{"compound": "LaRuIrP2", "space_group": "I-4m2", "method": "r²SCAN", "interband contribution to ε2 at 3 eV": 13, "interband contribution to ε2 at 5 eV": 8.5}
{"compound": "Ba2Au3Ga4Sn", "space_group": "P-4m2", "method": "r²SCAN", "interband contribution to ε2 at 0.5 eV": 76, "interband contribution to ε2 at 0.75 eV": 46, "interband contribution to ε2 at 1 eV": 32, "interband contribution to ε2 at 1.25 eV": 25, "interband contribution to ε2 at 1.5 eV": 24, "interband contribution to ε2 at 2 eV": 18}
{"compound": "MgIn2Sn3", "space_group": "Cmmm", "method": "r²SCAN", "interband contribution to ε2 at 3 eV": 10, "interband contribution to ε2 at 5 eV": 2.3}
{"compound": "BaNiGe", "space_group": "C2/m", "method": "r²SCAN", "interband contribution to ε2 at 0.5 eV": 41, "interband contribution to ε2 at 0.75 eV": 28, "interband contribution to ε2 at 1 eV": 22, "interband contribution to ε2 at 1.25 eV": 13, "interband contribution to ε2 at 1.5 eV": 12, "interband contribution to ε2 at 2 eV": 10}
{"compound": "Ca3Pd3Al", "space_group": "Cmcm", "method": "r²SCAN", "interband contribution to ε2 at 3 eV": 5.2, "interband contribution to ε2 at 5 eV": 4.1}
{"compound": "La3FeSb", "space_group": "Pm-3m", "method": "r2SCAN+rVV10", "interband contribution to ε2 at 3 eV": 20, "interband contribution to ε2 at 5 eV": 9.0}
{"compound": "Y8ZnTe4S3", "space_group": "R-3m", "method": "r2SCAN+rVV10", "interband contribution to ε2 at 3 eV": 5.6, "interband contribution to ε2 at 5 eV": 7.9}
{"compound": "CaPtCuGa2", "space_group": "P4/nmm", "method": "r²SCAN", "interband contribution to ε2 at 0.5 eV": 80, "interband contribution to ε2 at 0.75 eV": 53, "interband contribution to ε2 at 1 eV": 43, "interband contribution to ε2 at 1.25 eV": 36, "interband contribution to ε2 at 1.5 eV": 27, "interband contribution to ε2 at 2 eV": 12}
{"compound": "CoPdSb", "space_group": "P4/nmm", "method": "r²SCAN", "interband contribution to ε2 at 3 eV": 13, "interband contribution to ε2 at 5 eV": 7.3}
{"compound": "Ba3Pt2Au3", "space_group": "Cmcm", "method": "r²SCAN", "interband contribution to ε2 at 0.5 eV": 28, "interband contribution to ε2 at 0.75 eV": 26, "interband contribution to ε2 at 1 eV": 17, "interband contribution to ε2 at 1.25 eV": 13, "interband contribution to ε2 at 1.5 eV": 15, "interband contribution to ε2 at 2 eV": 11}
{"compound": "V2CoAl", "space_group": "I4/mmm", "method": "r²SCAN", "interband contribution to ε2 at 3 eV": 22, "interband contribution to ε2 at 5 eV": 8.9}
{"compound": "Rh2AuZn8", "space_group": "C2/m", "method": "r²SCAN", "interband contribution to ε2 at 3 eV": 13, "interband contribution to ε2 at 5 eV": 8.2}